Relaxed structures from a DFT study of Si on Ga's site at the Ga core of the Frank partial of vacancy type in GaAs (F-43m)

They can include metastable forms and reference structures, such as a clean host or a free molecule. Learned potentials proposed many of the starting structures, and made any amorphous part.

The defect in the dipole's cell (As308Ga307Si, charge +1), relaxed in r2SCAN:
616
Lattice="21.3215 -21.2769 -1.8854 20.0624 21.2769 1.9412 0 0 16.0337" pbc="T T T"
Ga 26.288 -11.043 0.029
As 26.291 -8.582 0.035
Ga 28.535 -7.613 0.013
As 33.067 -7.441 0.036
Ga 7.867 -6.641 0.043
As 28.504 -5.197 0.036
Ga 24.018 -4.55 0.047
As 7.917 -4.172 0.031
Ga 30.551 -3.888 0.044
As 35.284 -3.734 0.048
Ga 10.28 -3.619 -0.032
Ga 3.355 -2.957 0.03
Ga 29.55 -1.697 -0.026
Ga 26.372 -1.175 -0.047
As 3.497 -0.472 0.042
As 37.711 -0.355 0.05
As 19.107 -18.343 0.091
Ga 21.495 -17.58 0.093
As 21.583 -15.117 0.072
Ga 23.94 -14.339 0.06
Ga 16.941 -14.109 0.077
As 23.969 -11.875 0.05
As 16.999 -11.642 0.07
Ga 19.346 -10.952 0.065
Ga 12.43 -10.406 0.077
As 19.381 -8.5 0.063
As 12.447 -7.952 0.089
Ga 21.703 -7.756 0.054
Ga 14.814 -7.392 0.059
Ga 35.277 -6.26 0.051
As 21.715 -5.307 0.056
As 14.848 -4.96 0.06
Ga 17.192 -4.328 0.066
Ga 37.644 -2.85 0.055
As 24.131 -2.112 0.062
As 17.243 -1.909 0.085
Ga 19.552 -1.169 0.063
Ga 12.705 -0.596 0.093
Ga 14.953 2.12 0.215
As 12.6 1.736 0.869
Ga 9.471 7.568 1.784
As 7.359 6.183 1.938
As 14.09 7.66 1.923
As 9.535 10.029 1.874
As 16.306 11.028 1.949
Ga 11.683 11.341 1.914
Ga 27.459 -14.293 2.034
As 27.474 -11.789 2.04
Ga 29.688 -10.63 2.012
As 29.769 -8.163 2.026
Ga 25.155 -7.767 2.043
Ga 31.89 -6.773 2.046
As 31.891 -4.247 2.046
As 4.506 -3.835 2.032
Ga 6.896 -3.168 2.034
Ga 34.07 -2.929 2.046
Ga 22.971 -1.238 2.043
As 7.174 -0.653 2.023
As 34.072 -0.314 2.042
Ga 4.814 0.316 2.021
Ga 31.866 0.94 2.022
As 22.976 1.185 2.043
Ga 25.275 1.967 2.04
As 4.969 2.818 2.01
As 32.143 3.435 2.033
Ga 7.375 3.605 2.018
Ga 34.532 4.015 2.026
As 25.296 4.368 2.022
As 18.534 4.526 2.043
Ga 27.643 4.923 2.019
Ga 20.82 5.308 2.025
As 34.645 6.505 2.012
As 27.725 7.355 2.005
As 20.843 7.746 1.992
Ga 30.103 7.86 2.007
Ga 23.156 8.484 1.995
Ga 16.336 8.586 1.962
As 30.125 10.317 1.999
As 23.187 10.926 1.981
Ga 25.527 11.605 1.988
Ga 18.612 11.867 1.963
As 25.564 14.052 1.977
As 18.638 14.323 1.954
Ga 20.978 15.105 1.965
As 21.046 17.564 1.958
As 22.681 -18.407 2.102
Ga 17.941 -17.491 2.094
As 25.118 -15.148 2.067
As 18.062 -15.014 2.08
Ga 20.424 -14.278 2.077
As 20.48 -11.815 2.068
As 13.545 -11.344 2.07
Ga 22.816 -11.046 2.056
Ga 15.897 -10.722 2.073
As 22.845 -8.585 2.055
As 15.921 -8.271 2.074
As 8.96 -7.569 2.054
Ga 18.267 -7.626 2.067
Ga 11.31 -6.965 2.063
As 25.16 -5.309 2.052
As 18.292 -5.189 2.07
As 11.326 -4.482 2.07
Ga 20.604 -4.456 2.059
Ga 27.425 -4.394 2.062
Ga 13.734 -4.115 2.066
As 20.676 -2.019 2.055
As 27.761 -1.941 2.137
As 13.708 -1.72 2.075
Ga 16.083 -1.074 2.08
Ga 38.953 0.455 2.051
As 16.254 1.318 2.091
Ga 18.518 2.097 2.061
Ga 13.991 5.265 2.126
As 11.568 4.748 2.537
As 12.744 1.499 3.385
As 10.848 6.886 3.661
Ga 12.895 8.283 3.905
As 12.89 10.718 3.923
As 15.15 14.251 3.943
As 17.505 17.598 3.948
As 19.97 20.876 3.949
Ga 26.279 -11.041 4.045
As 26.292 -8.577 4.047
As 12.449 -7.941 4.044
Ga 28.533 -7.6 4.028
As 33.076 -7.46 4.042
As 28.549 -5.195 4.039
Ga 23.995 -4.557 4.05
Ga 30.568 -3.809 4.04
As 35.284 -3.736 4.049
Ga 3.356 -2.96 4.028
Si 29.383 -1.717 4.026
Ga 26.26 -1.227 4.05
As 3.503 -0.476 4
Ga 1.164 0.396 3.996
As 30.478 0.383 4.04
Ga 35.365 0.516 4.037
As 26.369 1.148 4.049
Ga 15.039 2.114 4.027
As 8.554 2.612 4.046
As 35.619 3.042 4.031
Ga 3.75 3.65 3.996
As 28.732 4.084 4.035
As 21.91 4.458 4.037
Ga 31.115 4.467 4.036
Ga 24.213 5.2 4.042
Ga 17.428 5.35 4.045
As 31.207 6.925 4.016
Ga 33.572 7.472 4.019
As 24.27 7.627 4
As 17.436 7.782 3.986
Ga 26.61 8.276 3.986
Ga 19.732 8.589 3.997
As 26.643 10.709 3.985
As 19.748 11.036 3.975
Ga 29.017 11.248 3.999
Ga 15.131 11.773 3.952
Ga 22.074 11.799 3.983
As 22.121 14.254 3.972
Ga 24.475 14.968 3.983
Ga 17.469 15.129 3.956
Ga 19.874 18.399 3.957
As 19.108 -18.344 4.101
Ga 21.496 -17.583 4.106
As 21.582 -15.119 4.084
Ga 23.938 -14.342 4.074
Ga 16.939 -14.116 4.082
As 23.964 -11.875 4.063
As 16.997 -11.65 4.075
Ga 19.343 -10.957 4.072
Ga 12.437 -10.395 4.059
As 19.376 -8.507 4.069
Ga 21.697 -7.765 4.06
Ga 14.813 -7.373 4.084
Ga 7.859 -6.638 4.058
Ga 35.28 -6.262 4.057
As 21.7 -5.32 4.061
As 14.839 -4.935 4.093
Ga 17.188 -4.325 4.076
As 7.902 -4.165 4.063
Ga 37.644 -2.851 4.063
As 24.033 -2.123 4.055
As 17.246 -1.906 4.066
Ga 19.556 -1.164 4.056
Ga 12.709 -0.787 4.135
As 37.711 -0.355 4.054
Ga 8.248 0.11 4.148
As 19.555 1.266 4.092
Ga 21.849 2.026 4.051
As 15.168 4.508 4.087
Ga 10.27 -3.643 4.176
Ga 11.027 3.092 4.251
As 10.354 -1.224 4.816
Ga 28.589 1.796 4.802
Ga 9.558 7.324 5.787
As 9.599 9.877 5.832
As 27.783 -1.933 5.942
As 7.348 6.145 5.901
As 13.991 7.529 5.939
Ga 11.683 11.315 5.925
Ga 27.493 -14.314 6.047
As 27.489 -11.806 6.036
Ga 29.718 -10.675 5.96
As 29.782 -8.192 6.009
Ga 25.153 -7.762 6.048
Ga 31.888 -6.77 6.032
As 25.161 -5.304 6.045
Ga 27.425 -4.385 6.012
As 31.89 -4.24 6.04
As 4.47 -3.851 6.042
As 34.131 -0.342 6.049
Ga 4.667 0.337 6.03
Ga 25.201 1.926 6.038
As 4.952 2.82 6
As 32.139 3.374 6.016
Ga 7.376 3.597 6.018
Ga 34.517 4.004 6.03
As 25.337 4.349 6.028
Ga 27.671 5.053 6.014
Ga 20.803 5.297 6.043
As 34.641 6.495 6.025
As 27.711 7.45 6.006
As 20.855 7.738 5.998
Ga 30.106 7.879 6.013
Ga 16.248 8.518 5.98
Ga 23.166 8.485 6.003
As 30.133 10.331 6.006
As 23.188 10.925 5.989
As 16.282 10.981 5.962
Ga 25.533 11.585 5.995
Ga 18.591 11.844 5.975
As 25.563 14.038 5.989
As 18.628 14.307 5.963
Ga 20.971 15.096 5.972
As 21.044 17.559 5.962
As 22.692 -18.406 6.114
Ga 17.937 -17.489 6.101
As 25.136 -15.149 6.075
As 18.06 -15.01 6.089
Ga 20.421 -14.277 6.085
As 20.478 -11.813 6.077
As 13.537 -11.319 6.076
Ga 22.813 -11.043 6.067
Ga 15.898 -10.732 6.078
As 22.844 -8.582 6.062
As 15.924 -8.288 6.076
As 8.974 -7.576 6.06
Ga 18.267 -7.63 6.075
Ga 11.359 -7.094 6.076
As 18.289 -5.195 6.078
As 11.412 -4.666 6.083
Ga 20.599 -4.462 6.067
Ga 13.746 -4.012 6.1
Ga 6.838 -3.169 6.064
Ga 34.084 -2.945 6.056
As 20.647 -2.027 6.076
As 13.857 -1.568 6.142
Ga 22.947 -1.249 6.063
Ga 16.205 -1.031 6.088
As 6.925 -0.639 6.084
Ga 38.962 0.453 6.059
Ga 31.922 0.821 6.051
As 22.93 1.174 6.055
As 16.053 1.371 6.134
Ga 18.383 2.113 6.081
As 18.504 4.538 6.07
Ga 13.896 5.08 6.073
As 12.107 3.436 6.385
As 10.384 -1.189 7.343
Ga 28.624 1.835 7.275
As 10.704 6.864 7.844
Ga 12.827 8.205 7.936
As 12.873 10.669 7.934
Ga 26.288 -11.043 8.044
As 26.291 -8.582 8.047
Ga 28.535 -7.613 8.019
As 33.067 -7.441 8.044
As 28.504 -5.197 8.027
As 7.917 -4.173 8.049
Ga 30.551 -3.886 8.043
Ga 10.28 -3.619 7.985
Ga 3.355 -2.957 8.047
As 24.127 -2.113 8.037
Ga 8.334 0.205 7.964
Ga 1.162 0.398 8.035
As 26.403 1.186 8.03
As 8.586 2.82 8.046
As 35.616 3.045 8.038
Ga 3.77 3.651 8.005
As 28.737 4.128 8.007
As 21.918 4.455 8.041
Ga 31.127 4.47 8.009
Ga 24.22 5.198 8.015
As 31.213 6.93 8.013
Ga 33.572 7.492 8.022
As 24.268 7.625 8.012
As 17.445 7.782 7.982
Ga 26.61 8.27 8.027
Ga 19.739 8.586 7.992
As 26.64 10.703 8.009
As 19.748 11.033 7.981
Ga 29.012 11.245 8.008
Ga 15.111 11.759 7.957
Ga 22.073 11.794 7.99
As 15.143 14.245 7.952
As 22.112 14.247 7.98
Ga 24.461 14.957 7.987
Ga 17.465 15.128 7.964
As 17.506 17.599 7.956
Ga 19.881 18.402 7.965
As 19.995 20.88 7.956
As 19.106 -18.342 8.107
Ga 21.494 -17.58 8.11
As 21.583 -15.117 8.088
Ga 23.94 -14.339 8.076
Ga 16.949 -14.099 8.093
As 23.969 -11.875 8.066
As 17.003 -11.635 8.086
Ga 19.349 -10.948 8.081
Ga 12.432 -10.405 8.093
As 19.383 -8.497 8.078
As 12.447 -7.95 8.106
Ga 21.704 -7.755 8.068
Ga 14.815 -7.391 8.076
Ga 7.867 -6.642 8.06
Ga 35.277 -6.26 8.068
As 21.715 -5.307 8.067
As 14.848 -4.96 8.078
Ga 24.018 -4.551 8.053
Ga 17.192 -4.328 8.084
As 35.284 -3.734 8.068
Ga 37.644 -2.85 8.072
As 17.243 -1.909 8.109
Ga 29.542 -1.697 8.113
Ga 19.552 -1.169 8.091
Ga 26.369 -1.177 8.117
Ga 12.705 -0.596 8.112
As 3.497 -0.472 8.059
As 37.711 -0.355 8.065
As 30.528 0.498 8.059
Ga 35.365 0.518 8.064
As 19.562 1.261 8.056
Ga 21.854 2.024 8.06
As 15.108 4.524 8.118
Ga 17.384 5.352 8.08
Ga 14.954 2.12 8.235
Ga 10.728 4.355 8.162
As 12.6 1.736 8.888
Ga 9.471 7.567 9.803
As 14.09 7.66 9.94
As 9.534 10.028 9.894
Ga 11.682 11.341 9.926
Ga 29.684 -10.621 10.03
As 29.759 -8.152 10.044
Ga 27.403 -4.402 10.041
As 4.507 -3.836 10.049
As 7.173 -0.654 10.04
Ga 4.813 0.316 10.038
As 4.968 2.818 10.027
As 32.162 3.483 10.036
Ga 7.375 3.605 10.034
Ga 34.548 4.037 10.04
As 25.301 4.369 10.038
Ga 27.646 4.931 10.033
Ga 20.821 5.308 10.044
As 7.359 6.183 9.955
As 34.655 6.521 10.029
As 27.726 7.362 10.018
As 20.844 7.745 10.01
Ga 30.106 7.861 10.02
Ga 23.158 8.484 10.013
Ga 16.335 8.586 9.979
As 30.126 10.318 10.013
As 23.188 10.925 9.998
As 16.306 11.028 9.967
Ga 25.528 11.604 10.003
Ga 18.612 11.867 9.981
As 25.564 14.051 9.993
As 18.637 14.323 9.972
Ga 20.978 15.105 9.983
As 21.046 17.564 9.976
As 22.679 -18.407 10.119
Ga 17.942 -17.488 10.11
As 25.117 -15.148 10.083
As 18.064 -15.01 10.097
Ga 20.425 -14.277 10.094
Ga 27.458 -14.292 10.051
As 20.48 -11.814 10.084
As 27.473 -11.787 10.056
As 13.55 -11.334 10.087
Ga 22.815 -11.048 10.073
Ga 15.902 -10.715 10.09
As 22.841 -8.589 10.07
As 15.926 -8.265 10.091
Ga 25.15 -7.775 10.056
As 8.962 -7.57 10.071
Ga 18.273 -7.622 10.084
Ga 11.311 -6.964 10.081
Ga 31.89 -6.78 10.054
As 25.148 -5.321 10.059
As 18.3 -5.184 10.087
As 11.327 -4.481 10.087
Ga 20.613 -4.454 10.075
As 31.887 -4.263 10.052
Ga 13.735 -4.115 10.084
Ga 6.896 -3.168 10.05
Ga 34.06 -2.929 10.063
As 20.703 -2.017 10.073
As 27.738 -1.969 10.058
As 13.71 -1.72 10.094
Ga 23.01 -1.245 10.059
Ga 16.086 -1.074 10.102
As 34.073 -0.302 10.058
Ga 38.953 0.456 10.068
Ga 31.896 1.006 10.051
As 22.989 1.181 10.06
As 16.255 1.318 10.111
Ga 25.288 1.965 10.056
Ga 18.52 2.098 10.082
As 18.535 4.526 10.061
Ga 13.991 5.266 10.144
As 11.568 4.747 10.555
As 12.743 1.499 11.403
As 10.848 6.886 11.68
Ga 12.893 8.286 11.921
As 12.887 10.721 11.939
Ga 28.514 -7.585 12.045
Ga 3.356 -2.96 12.045
Ga 29.581 -1.684 12.039
As 3.502 -0.476 12.017
Ga 1.163 0.397 12.013
Ga 15.038 2.116 12.045
As 35.62 3.051 12.048
Ga 3.749 3.651 12.013
As 31.215 6.941 12.033
Ga 33.579 7.484 12.036
As 24.272 7.626 12.017
As 17.437 7.783 12.003
Ga 26.612 8.279 12.001
Ga 19.733 8.589 12.014
As 26.644 10.711 12.002
As 19.748 11.037 11.992
Ga 29.019 11.247 12.016
Ga 15.13 11.774 11.969
Ga 22.075 11.799 11.999
As 15.148 14.252 11.961
As 22.121 14.254 11.989
Ga 24.475 14.968 11.999
Ga 17.468 15.13 11.973
As 17.504 17.599 11.966
Ga 19.874 18.4 11.974
As 19.97 20.877 11.965
As 19.107 -18.343 12.119
Ga 21.495 -17.583 12.124
As 21.581 -15.12 12.102
Ga 23.937 -14.344 12.092
Ga 16.947 -14.105 12.099
As 23.961 -11.878 12.08
As 17.003 -11.64 12.092
Ga 19.349 -10.951 12.089
Ga 26.275 -11.044 12.062
Ga 12.44 -10.391 12.077
As 26.284 -8.582 12.064
As 19.382 -8.5 12.086
As 12.452 -7.937 12.062
Ga 21.704 -7.758 12.077
As 33.071 -7.458 12.059
Ga 14.817 -7.37 12.101
Ga 7.86 -6.638 12.075
Ga 35.276 -6.261 12.074
As 21.713 -5.311 12.078
As 28.497 -5.183 12.056
As 14.844 -4.932 12.111
Ga 24.011 -4.55 12.067
Ga 17.194 -4.323 12.094
As 7.902 -4.165 12.08
Ga 30.554 -3.886 12.058
As 35.279 -3.733 12.066
Ga 37.64 -2.848 12.08
As 24.11 -2.115 12.071
As 17.26 -1.904 12.084
Ga 19.576 -1.164 12.074
Ga 26.36 -1.212 12.064
As 37.712 -0.353 12.07
As 30.545 0.516 12.054
Ga 35.368 0.522 12.054
As 26.404 1.162 12.064
As 19.564 1.265 12.109
Ga 21.86 2.021 12.069
As 8.553 2.613 12.063
As 28.739 4.125 12.056
As 15.167 4.509 12.104
As 21.914 4.454 12.054
Ga 31.127 4.487 12.053
Ga 24.218 5.198 12.06
Ga 17.428 5.351 12.062
Ga 10.27 -3.644 12.193
Ga 12.707 -0.787 12.151
Ga 8.247 0.11 12.165
Ga 11.026 3.092 12.269
As 10.352 -1.225 12.832
Ga 28.62 1.839 12.812
Ga 9.556 7.329 13.803
As 9.595 9.883 13.849
As 7.347 6.147 13.918
Ga 11.682 11.317 13.942
Ga 29.713 -10.665 13.976
As 29.771 -8.182 14.025
Ga 4.666 0.337 14.047
As 4.952 2.82 14.016
As 32.158 3.42 14.046
Ga 7.375 3.598 14.035
As 25.344 4.351 14.045
Ga 27.673 5.071 14.037
As 34.652 6.513 14.043
As 13.99 7.532 13.955
As 27.712 7.464 14.027
As 20.856 7.737 14.014
Ga 30.11 7.882 14.034
Ga 16.247 8.519 13.997
Ga 23.167 8.485 14.019
As 30.136 10.335 14.025
As 23.189 10.924 14.005
As 16.281 10.982 13.978
Ga 25.534 11.584 14.013
Ga 18.591 11.845 13.991
As 25.564 14.037 14.007
As 18.627 14.307 13.98
Ga 20.97 15.097 13.989
As 21.044 17.559 13.979
As 22.692 -18.406 14.131
Ga 17.937 -17.489 14.12
As 25.136 -15.149 14.092
As 18.059 -15.011 14.107
Ga 20.42 -14.278 14.103
Ga 27.493 -14.313 14.065
As 20.477 -11.814 14.094
As 27.488 -11.804 14.054
As 13.539 -11.317 14.095
Ga 22.811 -11.046 14.084
Ga 15.899 -10.73 14.096
As 22.839 -8.586 14.082
As 15.927 -8.285 14.094
Ga 25.147 -7.77 14.069
As 8.975 -7.575 14.078
Ga 18.27 -7.628 14.092
Ga 11.36 -7.093 14.094
Ga 31.888 -6.779 14.057
As 25.149 -5.317 14.072
As 18.296 -5.192 14.095
As 11.413 -4.665 14.1
Ga 20.608 -4.46 14.085
Ga 27.402 -4.392 14.067
As 31.887 -4.258 14.068
Ga 13.747 -4.012 14.117
As 4.47 -3.851 14.058
Ga 6.837 -3.169 14.081
Ga 34.075 -2.944 14.072
As 20.677 -2.026 14.091
As 27.756 -1.962 14.056
Ga 22.99 -1.255 14.081
Ga 16.206 -1.031 14.101
As 6.924 -0.638 14.101
As 34.131 -0.332 14.064
Ga 38.962 0.454 14.076
Ga 31.951 0.888 14.051
As 22.949 1.17 14.072
As 16.055 1.371 14.149
Ga 25.222 1.926 14.057
Ga 18.385 2.113 14.095
Ga 34.533 4.027 14.051
As 18.505 4.538 14.086
Ga 13.895 5.083 14.09
Ga 20.804 5.297 14.057
As 13.858 -1.568 14.156
As 12.107 3.438 14.401
Ga 28.623 1.848 15.282
As 10.384 -1.189 15.358
As 10.704 6.866 15.859
Ga 8.334 0.206 15.98
As 30.531 0.499 16.038
Ga 3.77 3.651 16.022
As 28.737 4.135 16.025
Ga 31.128 4.472 16.043
Ga 24.22 5.198 16.03
As 31.215 6.932 16.038
Ga 33.574 7.494 16.042
As 24.268 7.626 16.029
As 17.445 7.782 15.997
Ga 12.827 8.208 15.953
Ga 19.739 8.586 16.008
As 12.871 10.672 15.953
As 26.64 10.705 16.029
As 19.748 11.033 15.997
Ga 29.012 11.246 16.027
Ga 15.11 11.759 15.973
Ga 22.073 11.794 16.006
As 15.142 14.246 15.968
As 22.112 14.247 15.997
Ga 24.461 14.957 16.004
Ga 17.464 15.128 15.98
As 17.505 17.6 15.972
Ga 19.88 18.403 15.981
As 19.994 20.88 15.973
Ga 1.162 0.398 16.052
Ga 35.365 0.518 16.075
As 26.411 1.188 16.063
As 19.563 1.26 16.068
Ga 21.856 2.024 16.07
As 8.586 2.821 16.062
As 35.616 3.045 16.056
As 15.108 4.524 16.133
As 21.919 4.455 16.056
Ga 17.384 5.352 16.095
Ga 26.609 8.273 16.05
Ga 10.728 4.357 16.177
